Simulation summary

## 211 MAX phase AlZr₂C
the RPA on the rivals' mixture (on r2SCAN's orbitals) results
RPA energy with respect to decomposition products: 18 meV atom⁻¹

## ScZr2Bi (Cmcm)
the RPA on the rivals' mixture (on r2SCAN's orbitals) results
RPA energy with respect to decomposition products: -22 meV atom⁻¹

## tetragonal Sn₃InTe₄ (No. 123)
the RPA on the rivals' mixture (on r2SCAN's orbitals) results
RPA energy with respect to decomposition products: 26 meV atom⁻¹

## hexagonal NiWP (No. 189)
the RPA on the rivals' mixture (on r2SCAN's orbitals) results
RPA energy with respect to decomposition products: 13 meV atom⁻¹